formula  symmetry  case  method  remark  rate of change of the formation energy with equibiaxial tensile strain in (001), charge -1, Fermi level at the top of the valence band [meV/%]  dE_f/dε (uniaxial stress ∥ [100], tensile ε > 0, q = -1, EF = E_VBM) [meV/%]
monoclinic HfO2  P21/c  Sr on Hf's site next to W on Hf's site, in its lowest form at each charge  DD-r²SCAN  the supercell may bias an open shell's anisotropy; not checked against measurements  -210  -105